{"compound": "Ga₃AlP₂N₂", "space_group": "Amm2, no. 38", "method": "PET-OMat-S (machine-learned potential)", "E_f [eV per atom]": -0.38}
{"compound": "MgCu2SnOSe3", "space_group": "Cm", "method": "PBEsol", "remark": "without LO-TO splitting", "highest Γ-point phonon frequency [cm⁻¹]": 511}